Computed values

With r²SCAN+rVV10, we obtain for the band of the Si-H stretch of SiH2 bonded to N and O (the lower in wavenumber of 2 such; one mode per cell) at the reacting site before the step O-H* + O-SiH2(NHtBu)* → (O)2SiH2* + tBuNH2 (earlier: SiH2(NHtBu)2 binds at O-H and loses NHtBu as tBuNH2) on amorphous InGaZnO4 slab bearing 6.9 OH per square nanometer of surface (lateral cell size 1.2 nm²) (remark: one small patch, and a learned potential made the glass) a bond length averaged over the stretching bonds of 1.493 angstrom and a Cartesian harmonic force constant k coupling the two atoms along their bond of 15.3 eV/Å².
With PBEsol, we obtain for the band of the W-F stretch of F bonded to Ru and W (the higher in wavenumber of 2 such; one mode per cell) at the reacting site before the step WF5* → WF4* + F* (earlier: WF6 dissociates at its bond to F) on clean Ru(0001) (lateral cell size 1.0 nm²) a bond length averaged over the stretching bonds of 2.024 angstrom.
Calculations on the band of the B-H stretch of BH bonded to B and Si (one mode per cell) at the reacting site after the step Si-H* + B2H6 → Si-B2H5* + H2 on H-terminated Si(100)-(2×1) (one H per dimer atom) (lateral cell size 1.2 nm²) with rev-vdW-DF2 (remark: the product may have lower forms) yield a bond length averaged over the stretching bonds of 1.200 angstrom.
Calculations on the band of the C-H stretch of CH3 bonded to N (2 modes per cell) at the reacting site after the step O-HfCl3* + Me2NNH2 → O-HfCl2(NHNMe2)* + HCl (earlier: HfCl4 binds at O-H and loses Cl as HCl) on hydroxylated α-cristobalite SiO2(101) (single silanols, 4.9 OH/nm²) (lateral cell size 1.6 nm²) with r²SCAN+rVV10 (remark: the product may have lower forms) yield a bond length averaged over the stretching bonds of 1.092 angstrom and a Cartesian harmonic force constant k coupling the two atoms along their bond of 30.3 eV/Å².